Computed values

Q: What does DFT-r2SCAN give for CrRh3Pt12 (P4/mmm)?
A: The theoretical band-gap energy is 0.00 eV.

Q: What does DFT-r2SCAN give for Ni3 Sn4 (R-3m, rhombohedral)?
A: The theoretical band-gap energy is 0.00 eV.
Experiment gives Ni3 Sn4 (C2/m) a band gap of 0 eV (metallic, no gap).

Q: What does DFT-HSE06 give for Cs1 Np1 O6 V1 (Imma, orthorhombic)?
A: The theoretical band-gap energy is 1.94 eV.

Q: What does DFT-HSE06 give for Cr1 O6 Pr1 Te1 (P-31c, trigonal) (remark: 4f levels left out)?
A: The theoretical band-gap energy is 4.44 eV.

Task: estimate the DFT-r2SCAN result for Y2ScP2 (P4/mbm).
Answer: theoretical band-gap energy 0.00 eV

Task: estimate the DFT-HSE06 result for Ca1 Cl5 K1 Mn1 (C2/c, monoclinic).
Answer: theoretical band-gap energy 5.68 eV

Task: estimate the DFT-r2SCAN result for Ca1 Ge2 Ir1 Rh1 (I-4m2, tetragonal).
Answer: theoretical band-gap energy 0.00 eV

Task: estimate the DFT-HSE06 result for Hf1 Te6 Ti2 (P-31m, trigonal).
Answer: theoretical band-gap energy 0.00 eV

Task: estimate the DFT-HSE06 result for As1 Ba4 Bi1 I2 (P2/m, monoclinic).
Answer: theoretical band-gap energy 1.31 eV

Task: estimate the r2SCAN+rVV10 result for CsCuCl2 (R-3m).
Answer: theoretical band-gap energy 3.38 eV

Q: What does DFT-HSE06 give for CeBr4 (C2/m)?
A: The theoretical band-gap energy is 2.04 eV.

Task: estimate the DFT-HSE06 result for Bi2IrS4Br (C2/m).
Answer: theoretical band-gap energy 1.45 eV

Task: estimate the r2SCAN+rVV10 result for TbH2I (R-3m) (remark: 4f levels left out).
Answer: theoretical band-gap energy 1.88 eV

Q: What does DFT-HSE06 give for Ca1 Ce1 Na2 Se4 (P2/m, monoclinic)?
A: The theoretical band-gap energy is 1.74 eV.

Q: What does DFT-HSE06 give for Ba2AgO2Br (R-3m)?
A: The theoretical band-gap energy is 3.97 eV.

Q: What does DFT-HSE06 give for K3NaAg2As2 (Pm)?
A: The theoretical band-gap energy is 1.54 eV.

Q: What does DFT-r2SCAN give for H5 Mn1 Pa1 (Immm, orthorhombic)?
A: The theoretical band-gap energy is 0.00 eV.

Task: estimate the r2SCAN+rVV10 result for C<sub>21</sub>H<sub>15</sub>FO<sub>2</sub>S (P2<sub>1</sub>, monoclinic).
Answer: theoretical band-gap energy 2.92 eV

Task: estimate the DFT-r2SCAN result for Ca2 Cu1 Mg2 P3 (P6<sub>3</sub>/mmc, hexagonal).
Answer: theoretical band-gap energy 0.75 eV

Task: estimate the DFT-HSE06 result for Cr1 O6 Te1 Zn1 (P-31c, trigonal).
Answer: theoretical band-gap energy 2.21 eV

Task: estimate the DFT-HSE06 result for Mo1 Te6 W2 (P-6m2, hexagonal).
Answer: theoretical band-gap energy 1.26 eV

Task: estimate the DFT-r2SCAN result for AgCuOsCl6 (P-31c).
Answer: theoretical band-gap energy 0.07 eV

Q: What does DFT-HSE06 give for Br8 K2 Np1 Pu1 (P-1, triclinic)?
A: The theoretical band-gap energy is 2.68 eV.

Task: estimate the DFT-HSE06 result for Er1 Li2 Se4 Sm1 (P2/m, monoclinic) (remark: 4f levels left out).
Answer: theoretical band-gap energy 2.28 eV

Task: estimate the DFT-r2SCAN result for Cr5 Pt3 (Cmmm, orthorhombic).
Answer: theoretical band-gap energy 0.00 eV

Q: What does DFT-HSE06 give for Er2 O4 Se1 Si1 (Pbcm, orthorhombic) (remark: 4f levels left out)?
A: The theoretical band-gap energy is 3.72 eV.

Q: What does DFT-HSE06 give for I2 Nd1 Np1 O2 (P4mm, tetragonal) (remark: 4f levels left out)?
A: The theoretical band-gap energy is 3.11 eV.

Task: estimate the DFT-r2SCAN result for Cu2 Gd1 Nd1 O2 S2 (P4mm, tetragonal) (remark: 4f levels left out).
Answer: theoretical band-gap energy 2.03 eV

Q: What does r2SCAN+rVV10 give for CsHgInBr4 (C2/m)?
A: The theoretical band-gap energy is 2.10 eV.

Q: What does DFT-HSE06 give for SrNiO<sub>3</sub> (strontium nickelate) (P6<sub>3</sub>mc, hexagonal)?
A: The theoretical band-gap energy is 3.06 eV.

Task: estimate the DFT-HSE06 result for Ba1 F5 Ga1 (C2/c, monoclinic).
Answer: theoretical band-gap energy 8.24 eV

Q: What does DFT-r2SCAN give for Al3 Ba3 Ga2 (P6<sub>3</sub>/mmc, hexagonal)?
A: The theoretical band-gap energy is 0.00 eV.